DFT results

Compound & Symmetry & System & Theory & Remark & Harmonic average of the effective mass of holes over crystal directions [mₑ] \\
\hline
Ga$_{5}$Al$_{3}$AsSb$_{7}$ & Pmm2 & - & LDA & - & 0.080 \\
Gd2S3-type Y2O3 & Pnma & -0.8% biaxial strain in the (001) plane & PBEsol & doubtful & 1.283 \\